Calculated properties

Vacancy-assisted Co migration in TiSi2 in Fddd (from substitutional Co on the Si sublattice plus an Si vacancy, the most stable pair having Co on an Ti site, lattice parameters a < b < c) was studied in RPBE on r2SCAN geometries (remark: the same calculation in r2SCAN missed its lab check; an upper bound), where its Q at fixed vacancy concentration equals 0.31 eV.
Within HISS, a F–Sn defect pair (F_{O}–Sn_{Si}) in alpha-quartz SiO2 (total spin moment of 1 μB in the 0 charge state and 0 μB in the -1 charge state, with a metastable structure in the -1 charge state) (remark: it has rearranged away from the named sites; such barriers missed their lab check, and real ones can be far lower) is found to have an Eb,n (classical, CC diagram, q = 0 before capture) of 1.28 eV and an activation barrier for capture of an electron at charge 0, Marcus model of 0.88 eV.
Within r2SCAN-D4/SMD//B3LYP-D4, OH⁻-induced Ge–O bond breaking in the oxidized-SiGe model compound Ge(OH)3-OSiH3 in water (4 additional explicit H₂O, etchant at 1 mol L⁻¹, associative reaction path) (remark: this method missed its lab check) is found to have an activation free energy at 25 °C (largest rise from the reactants or any earlier minimum) of 24.9 kJ mol⁻¹ and a lg(k/s⁻¹) per bond from Eyring theory at 25 °C and c(etchant) = 1 mol/L of 8.4.
Within transition-state theory on PBEsol with r2SCAN+rVV10's prefactor, a single Mo adatom on Ag(111) with both in-plane lattice constants reduced by 3% (remark: not checked against measurements; only a scale, as the barrier is under 3 kT) is found to have a jump rate per path along the easiest diffusion direction at 25 °C of 4.2e+11 s⁻¹, a jump rate per path along the easiest diffusion direction at 100 °C of 5.1e+11 s⁻¹, a jump rate per path along the easiest diffusion direction at 250 °C of 6.3e+11 s⁻¹ and a jump rate per path along the easiest diffusion direction at 400 °C of 7.2e+11 s⁻¹.
A vacancy on the Al sublattice in zinc-blende AlAs in F-43m (total magnetization (μB): 2 for q = -1, 1 for q = -2) was studied in HISS (remark: the spin is unsure; this method missed its lab check), where its transition level ε(−/2−) measured from the VBM equals 1.29 eV and its transition level ε(−/2−) measured down from the CBM equals 1.09 eV.
Within ωB97M-V/SMD//B3LYP-D4, the aqueous cleavage of the Si-O bond of Si(OH)F2-OSiH3 (a cluster model of SiO2) by acid hydrolysis with H3O⁺ (6 further explicit waters, etchant at 1 mol/L, associative path) (remark: this method missed its lab check; probably too high, as the hydronium must stay beside the bond) is found to have a relative free energy ΔG of the adduct INT3 at 25 °C with the separated reactants as reference of 55.4 kJ mol⁻¹ and a ΔGPC relative to isolated reactants (T = 25 °C) of 36.2 kJ mol⁻¹.
Within RPBE//rev-vdW-DF2, the reaction SiH2I2* → SiH2I* + I* on Co/Si-terminated CoSi(100) precovered with 1.9 (EtCp) per nm² (1.56 nm² cell) (remark: not checked against measurements; it may split as it lands) is found to have a reaction energy E_rxn, non-interacting separate adsorbates of -0.58 eV.
Within r2SCAN on PBEsol geometries, Ag randomly substituted for Ir in Ir in Fm-3m (c = 2.9/100 per lattice site) is found to have an approximate Ir share of the projected DOS at the Fermi level of 99 % and an approximate Ag share of the projected DOS at the Fermi level of 1 %.
A W atom (in Cl4W; bonded to 4 Cl, and to 4 Al of the surface) of the adsorbed product of the step WCl5 → WCl4* + Cl* on bare (111)-oriented aluminum surface (adsorbed at an areal density of 0.91/nm²) was studied in r2SCAN on r2SCAN+rVV10 geometries (remark: the product may have lower forms), where its net Bader charge of the tungsten atom in the ground state equals -0.07 e, its atoms-in-molecules (AIM) charge on W with the core vacancy present and its charge counted equals -0.27 e, its ground-state local spin moment of W equals 0.97 μB, its m_spin at the W site (core hole present) equals 0.88 μB and its Bader electron gain ΔN of the adsorbate in response to core ionization (overestimates the transferred charge) equals 1.03.
The recoil ejection of F from the surface of initially bare W(110), then modified (added F: 28.3 per nm²) (kick along the outward normal to the F atom, which has 1 F-W bond to the surface and is outermost, 0.85 nm² cell at 0 K) was studied in r²SCAN, where its fluorine–tungsten bond length to the surface before the kick equals 1.84 Å, its q_Bader of the kicked F (before the kick) equals -0.51 e and its average net atomic charge (Bader) per W atom bonded to it before the recoil is applied equals 3.03 e.
An interstitial Pt atom in Ta4N5 in I4/m was studied in r²SCAN, where its Bader charge on Pt equals -0.05 e, its local magnetic moment on Pt equals 0 μB, its V_rel equals 10.8 Å^3 and its shortest platinum-nitrogen distance equals 1.99 Å.
Mg on Sn's site in rutile SnO2 in P42/mnm (charge -1, 1 unpaired electron, no free-carrier scattering, 1e20 defects/cm³) was studied in r2SCAN + T-matrix and Boltzmann transport (remark: this method missed its lab check on dopants that give free carriers; the defect's scattering is probably a little low; leaves out scattering by the defect's spin or reorientation; the change in the bonds probably reaches beyond the atoms calculated; sensitive to a small gap between the defect's levels), where its defect contribution to the mean phonon scattering rate at 1.5 THz equals 2.5 ns⁻¹, its defect contribution to the mean phonon scattering rate at 2 THz equals 7.3 ns⁻¹, its defect contribution to the mean phonon scattering rate at 3 THz equals 81 ns⁻¹, its defect contribution to the mean phonon scattering rate at 4 THz equals 83 ns⁻¹, its defect contribution to the mean phonon scattering rate at 6 THz equals 110 ns⁻¹ and its defect contribution to the mean phonon scattering rate at 8 THz equals 110 ns⁻¹.
Within ωB97M-V//ωB97X-D3(BJ), the reactant complex of the gas-phase protolysis In(CH3)3 + CH3CH2OH → In(CH3CH2O)(CH3)2 + CH4 (singlet) (remark: not checked against measurements) is found to have a H_rel (298 K, separated reactants as zero) of -50.9 kJ mol⁻¹.
Within HSE06-D3(BJ)//r2SCAN+rVV10, the reaction AlCl2* + F* + SiCl4(g) → AlCl3* + SiFCl3(g) at a top Al atom (originally bonded to 6 F) on 6-coordinate surface site on α-AlF3(01-12) (1.92 nm² surface cell) (remark: not checked against measurements; a state may be metastable) is found to have a ligand-uptake reaction energy of 0.63 eV.
Within r2SCAN on HSE06 geometries, a Mg–P defect pair (Mg_{Si}–P_{Si}) in 4H-SiC (4H polytype, charge 0, spin 1/2, on the quasi-cubic site of Si and the quasi-cubic site of Si, about C1 symmetry, nucleus: Mg with 4 C at 2.06 to 2.19 Å, part of the defect, 2.19 Å from the atom with the most spin) (remark: the isotropic part lacks core polarization) is found to have an isotropic part of the ²⁵Mg hyperfine tensor of 3.92 MHz and an anisotropic ²⁵Mg hyperfine coupling constant b (A∥ = a + 2b) of -3.03 MHz.
the pre-reactive complex for the protonolysis reaction BBr(OH)2 + H2O → B(OH)3 + HBr in the gas phase (S = 0) was studied in ωB97X-D3(BJ), where its entropy change from the isolated reactants at 298 K and 1 bar equals -112.9 J/(mol K) and its overall charge on the first reactant's atoms by Hirshfeld (stockholder) partitioning equals -0.08 e.
Within r²SCAN, a Be–vacancy defect pair (Be_{B}–V_{N}) in hexagonal BN (at the measured lattice, charge +2, atom: N with 2 B at 1.39 to 1.44 Å and 1 Be at 1.57 Å, 1.6 Å from the defect) is found to have a net Bader charge on N in the ground state of -2.25 e and a defect-induced change in the Bader charge on nitrogen of -0.03 e.
Within r²SCAN, a freestanding 0.85 nm thick membrane with (110) surface orientation, made of OsAl in Pm-3m (4-layer slab at 300 K, current in the [001] direction) (remark: not checked against measurements) is found to have a Sharvin conductance per width GSh/W at a Fermi-level offset of -0.2 eV of 12.1 G₀/nm, a Sharvin conductance per width GSh/W at a Fermi-level offset of -0.1 eV of 11.8 G₀/nm, a Sharvin conductance per width GSh/W at a Fermi-level offset of +0.1 eV of 12.6 G₀/nm and a Sharvin conductance per width GSh/W at a Fermi-level offset of +0.2 eV of 12.8 G₀/nm.
gaseous WF5(NiPr2) (name: (diisopropylamido)pentafluorotungsten) was studied in binary-encounter-Bethe (BEB) theory on G0W0 levels//ωB97X-D3(BJ) (remark: not checked against measurements), where its total electron-impact ionization cross section at the peak equals 28.1 Å² and its electron energy at the peak of the ionisation cross section equals 90 eV.
A N–Sc defect pair (N_{O}–Sc_{Hf}) in ferroelectric orthorhombic HfO2 (charge +3, at a 3-fold site of O, C1 symmetry, atom: the defect's N, with 2 O, 1 Sc and 1 Hf as neighbours) was studied in r²SCAN, where its largest principal self-force constant with all other atoms frozen equals 43.2 eV/Å², its on-site IFC (intermediate axis, other atoms fixed) equals 26.8 eV/Å² and its on-site force constant along the softest direction (all other atoms fixed) equals 9.15 eV/Å².
Within r2SCAN ΔSCF on r2SCAN+rVV10 geometries, an N atom (in C8H25N4Zr; bonded to H, 2 C and Zr) of reacted Zr(NMe2)4 (turned into C8H25N4Zr (with H from the slab, on O)) on OH/NH-terminated β-Si3N4(0001) with 6.0 OH nm⁻² and 6.0 NH nm⁻² (adsorbed at an areal density of 0.67/nm²) (remark: not checked against measurements; the surface is metastable, as it has a lower form; other products may be lower) is found to have a ΔBE(N 1s) relative to N bound to 2 C and Zr in Zr(NMe2)4(g) of 3.00 eV, a ΔE_initial(N 1s) relative to N bonded to 2 C and Zr in Zr(NMe₂)₄(g) of 3.27 eV and a ΔEFS(N 1s) relative to N bonded to 2 C and Zr in gaseous Zr(NMe2)4 of -0.27 eV.
Within DD-r2SCAN, a vacancy–F defect pair (V_{In}–F_{i}) in bixbyite In2O3 in Ia-3 (In site, CN = 6 (O), d_avg = 2.19 Å, M = 1 μB (q = -1), 0 μB (q = -2)) (remark: one charge is never the lowest (negative U); the same atoms are lower as another defect; it has rearranged away from the named sites) is found to have a transition level ε(−/2−) measured from the VBM of 1.93 eV and a transition level ε(−/2−) measured down from the CBM of 1.59 eV.
A C atom (in C8H21HfO4; bonded to 2 H, O and C; C-O 1.41 Å, C-C 1.52 Å; one of 3 alike) of reacted Hf(OEt)4 (turned into C8H21HfO4 (with H from the slab, on Ru)) on Ru(0001) fully covered with fcc-site H (adsorbed at an areal density of 0.63/nm²) was studied in r2SCAN ΔSCF on r2SCAN+rVV10 geometries (remark: its lab check passed, but had no case like this; other products may be lower), where its C 1s binding energy (referenced to the Fermi level, calibrated to one measured line) equals 286.00 eV.
Within rev-vdW-DF2, the atomic S adsorbate on the Rh(110) slab (S areal density 1.6 nm⁻², minimum-energy site) is found to have a vertical position of S above the clean surface's outermost atoms of 0.98 Å, a S–Rh nearest-neighbour distance of 2.30 Å and a Bader charge on S of -0.37 e.